First-principles data

When AuSbTe [#19] is calculated with HSE, the calculated lowest direct bandgap is 0.59 eV. We ran r²SCAN on Nb7Bi [Pm-3] and found that its density is 9.46 g/cc, its energy relative to competing phases is -3 meV/atom, its energy of cohesion is 5.94 eV/atom and its DOS at E_F is 0.50 per eV per atom. When AgMg2AlS4 [I-42m] is calculated with r²SCAN, the formation energy from the elements is -1.29 eV/atom. We ran r²SCAN on the (10-1) surface of HgS [C2/c] and found that its γ_surf is 0.20 J m⁻². When VO2Cl [#62] is calculated with r2SCAN+rVV10, the formation energy from the elements is -2.17 eV/atom. As measured, VO2Cl (phase not stated) has a formation enthalpy of -1.98 eV/atom (298 K). When Fe4B6O13 [Cc] is calculated with r2SCAN+U, the net spin moment is 0.00 μ_B/atom. We ran r2SCAN, without spin-orbit coupling, over all directions on Ta8AlIO25 [#82] and found that its conduction-band effective mass is 3.03 m₀. When the (101) surface plane of Ti5SiSb2 [#140] is calculated with r²SCAN, the γ_surf is 1.66 J m⁻².